Calculations on a neutral F-site vacancy (V_F) in BaF8Sr3 in Pm-3m, cubic (24-atom cell) with DFT-r2SCAN yield a net spin moment of the cell of 1 μB and a largest spin moment on one atom of 0.034 μB.
Calculations on a Sb-on-Mg substitution (Sb_Mg) in MgTe in I4/mmm, tetragonal (under +1.5% of biaxial strain in the (001) plane, 12.5% Sb) with DFT-HSE06 (remark: doubtful) yield a net spin moment of the cell of 0.455 μB and a largest spin moment on one atom of 0.077 μB.
Calculations on Cd4Se3S in P-43m with AM05 (remark: doubtful: it includes the strain energy of another functional's geometry) yield an energy of mixing from CdS and CdSe in the F-43m structure of 4.456 meV/atom.
With DFT (LDA), we obtain for the (110) surface of PtNi3Al4 in P4/mmm (4.1 Å film) a density of states within about 0.2 eV of the Fermi level of 0.659 states/eV per atom.
Calculations on EuCoPdAl9 in P-6m2 with DFT-PBEsol yield a density of states within about 0.4 eV of the Fermi level of 0.536 states/eV per atom, a spin polarisation near the Fermi level of 46.64 % and a largest spin moment on one atom of 6.613 μB.
Calculations on the (010) surface of InGaN2 in Pmc21 (17.5 Å film) with DFT-PBE yield an electron affinity of 4.6 eV.
With DFT-HSE06, we obtain for a neutral native As interstitial (As_i) in AlAsIn4P4 in Cm, monoclinic (30-atom cell) a computed widest gap near the Fermi level of 0.572 eV and a computed gap between filled and empty levels of 0.000 eV.
With DFT-r2SCAN, we obtain for an In-on-Sn substitution (In_Sn) in CdSb2Sn in R3m, rhombohedral (1 in 7) a density of states within about 0.4 eV of the Fermi level of 0.212 states/eV per atom.
With DFT-PBEsol, we obtain for CaGe2Pd2 in I4/mmm, tetragonal a density of states within about 0.4 eV of the Fermi level of 0.517 states/eV per atom.
Calculations on neutral antisite Mg on the Si sublattice (Mg_Si) in Mg2O4Si in Fd-3m, cubic (56-atom cell) with DFT-HSE06 yield a computed widest gap near the Fermi level of 6.252 eV, a computed gap between filled and empty levels of 0.000 eV, a net spin moment of the cell of 2 μB and a largest spin moment on one atom of 0.276 μB. When undoped Mg2O4Si (forsterite, Pnma) is measured, the band gap is 8.7 eV (300 K, normal-incidence specular reflectance).
Calculations on neutral antisite Bi on the Te sublattice (Bi_Te) (next to 3 Mn) in a sheet of Bi2MnTe4 (under +0.8% of biaxial strain in its plane, 28-atom cell) with DFT-PBEsol yield a height between the outermost atoms of 10.75 Å, a mean outward shift of the defect site's first shell of neighbours of 0.060 Å and a largest shift of a host atom of 0.062 Å.
With DFT-PBEsol, we obtain for CuAu-ordered AlGaN2 a volume of 11 Å³ per atom.
With WC, we obtain for a S-on-Te substitution (S_Te) (6-fold site) in a sheet of Bi2Te3 (1 in 21) an ionization potential of 5.5 eV.
Calculations on Al2CS (11-20) in R-3m, rhombohedral (4.8 Å film) with PET-MAD-S 1.6 (machine-learned potential) yield a surface energy of 1.8 J/m².
Calculations on a neutral Li interstitial in Sn2GeSiO8 in C2 (24-atom cell) with DFT-r2SCAN yield a largest shift of a host atom of 0.237 Å.
Calculations on the (11-20) surface of L11 CoPt in R-3m (5.4 Å film) with DFT-PBE yield a work function of 4.9 eV.
Calculations on a neutral Ti-site vacancy (V_Ti) in CNTi2 in R-3m, rhombohedral (under +1.5% of biaxial strain in the (0001) plane ({111} on the underlying cubic axes), 28-atom cell, from the pure elements) with DFT (LDA) yield a formation energy of 6.5 eV.
Calculations on a Sn-on-Si substitution (Sn_Si) (site 1 of 2) in 6R-CaSi2 in R-3m, rhombohedral (1 in 16) with DFT (LDA) (remark: doubtful: it includes the strain energy of another functional's geometry) yield a substitution energy of 0.6 eV.
With DFT-PBE, we obtain for HfNb2O8Zr in Pmm2, orthorhombic a density of states within about 0.4 eV of the Fermi level of 0.481 states/eV per atom.
Calculations on a neutral native Ti interstitial (Ti_i) in CInTiZr in P-6m2, hexagonal (32-atom cell) with DFT-PBEsol yield a density of states within about 0.4 eV of the Fermi level of 0.480 states/eV per atom.
Calculations on NbO8Sc2Ta (010) in Cmmm, orthorhombic (3.5 Å film) with DFT-PBE yield a computed smallest direct gap of 2.311 eV.
With optB88-vdW, we obtain for Cd3Se2S in Cc (remark: doubtful: it includes the strain energy of another functional's geometry) a formation energy of -0.6 eV per atom.
With WC, we obtain for GePt2Si in Pm, monoclinic a density of states within about 0.4 eV of the Fermi level of 0.273 states/eV per atom.
With DFT-PBEsol, we obtain for Fe2O3 (0001) in R-3c, rhombohedral (6.6 Å film) a mean distance to the nearest neighbour of 1.837 Å, a distance between the film's outermost nuclei of 5.163 Å and a shortest distance between two atoms of 1.802 Å.
Calculations on a sheet of BiCl2O2Y with DFT-PBEsol (remark: doubtful: the cell and its end members may not have kept one structure) yield an energy of mixing from BiOCl and YOCl as such sheets of 9.127 meV/atom.
With DFT-HSE06, we obtain for Ge (111) (13.3 Å film, hydrogen-capped) an electron affinity of 3.9 eV.
With DFT-PBEsol, we obtain for a neutral F-site vacancy (V_F) (site 1 of 3) in F8Fe3Mn in Cmmm, orthorhombic (24-atom cell) (remark: not the ground state) a largest spin moment on one atom of 4.447 μB.
Calculations on Al2As3In3P2 in R3m, rhombohedral with DFT-PBEsol (remark: without LO-TO splitting) yield a highest zone-center phonon frequency of 434 cm⁻¹.
Calculations on η-AuSn4 in Ccce, orthorhombic with r2SCAN+rVV10 yield a density of states within about 0.4 eV of the Fermi level of 0.372 states/eV per atom.
With PBE+D3(BJ), we obtain for a sheet of GaInSSe in R3m, rhombohedral (3 layers) (remark: doubtful) an ionization potential of 5.7 eV.
Calculations on Cd2Hg3Se3Te3Zn in Cm, monoclinic with r2SCAN0 (remark: doubtful: it includes the strain energy of another functional's geometry) yield an energy of mixing from Cd5ZnSe3Te3 and Hg5ZnSe3Te3 in the Cm structure of -2.047 meV/atom.
Calculations on Ge2TiZr (11-20) in P-6m2, hexagonal (5.9 Å film) with DFT-PBE yield a work function of 4.0 eV.